Calculated properties

V_O + 2 H near the a-La₂O₃/a-SiO₂ interface, d_int = 6.0 Å (in a-SiO₂, from interface #1) | DFT-r2SCAN (remark: one site in one model; the passivant doesn't stay bonded at the defect; includes a wider rearrangement of the stack; an unsure charge correction; the same calculation in HSE06 missed its lab check) | +4/0 trap level above the valence band edge of amorphous La₂O₃: 0.11 eV
O vacancy near the amorphous La₂O₃/amorphous HfO₂ interface, mixed Hf/La coordination (3 Hf, 1 La), 0.4 Å inside a-HfO₂ from interface 2 | HISS (remark: one site in one model; a metastable level in HSE06; not converged with the cell's size; the same calculation in HSE06 missed its lab check) | +1/0 trap level above the valence band edge of amorphous La₂O₃: 4.09 eV